First-principles data

Task: estimate the r²SCAN result for Al substituting for Zn (next to 3 Au and 9 Zn) in AuZn5 (space group P-62m) (3.33% Al).
Answer: lattice constant a 4.692 Å, unit cell dimension c 4.615 Å, mean dopant–neighbour distance over the 12 closest atoms 2.756 Å and relative change in volume per atom 1.076 %

Task: estimate the GGA-PBEsol result for Hf2ZrTiN4 (space group P4mm).
Answer: DOS within ~0.4 eV of EF 0.355 states/eV per atom

Q: What does r²SCAN give for the (10-10) face of TiCrAs (space group P-62m) (t_film = 5.7 Å) (remark: doubtful)?
A: The DOS within ~0.2 eV of EF is 0.461 states/eV per atom, the electron spin polarization in an energy window around EF is -26.51 % and the largest single-site spin moment (m_max) is 2.992 μB.

Q: What does PET-MAD-S 1.6+D3(BJ) (machine-learned potential) give for CdZnSi2As4 (space group I-4)?
A: The V/N is 22.3 Å³ per atom.

Q: What does sX-LDA give for Y3Al2 (space group P4/mbm)?
A: The DOS within ~0.4 eV of EF is 1.060 states/eV per atom.

Task: estimate the r²SCAN result for the (100) surface of Nb7Mo (space group I4/mmm) (9.2 Å film).
Answer: DOS within ~0.2 eV of EF 1.127 states/eV per atom

Task: estimate the r2SCAN0 result for In replacing Ge (In_Ge) in SnGe4SiN8 (space group I-4) (site fraction 1/8).
Answer: theoretical energy gap between occupied and unoccupied states 2.616 eV, net spin magnetization integrated over the cell 1 μB and largest single-site spin moment (m_max) 0.652 μB

Task: estimate the rVV10 result for a free-standing 2D crystal of CaSb2F12 (space group P-1) (1 layer thick).
Answer: cleavage energy Ecl 0.25 J/m^2

Task: estimate the HSE result for neutral Ca on the Pd site (Ca_Pd) (site 2 of 2) in CaYPd6 (space group P-6m2) (supercell size: 24 atoms).
Answer: DOS within ~0.4 eV of EF 0.228 states/eV per atom

Task: estimate the HSE result for the (010) face of BaAuSbTe3 (space group P21/m) (t_film = 6.7 Å).
Answer: theoretical Eg 1.12 eV

Task: estimate the r2SCAN+rVV10 result for the (010) face of MgPb3S3Se (space group Cm) (t_film = 8.2 Å).
Answer: theoretical Eg 1.72 eV

Q: What does GGA-PBEsol give for Mn3Fe2Si3 (space group P63/mcm)?
A: The DOS within ~0.4 eV of EF is 1.076 states/eV per atom, the electron spin polarization in an energy window around EF is -3.08 % and the largest single-site spin moment (m_max) is 0.816 μB.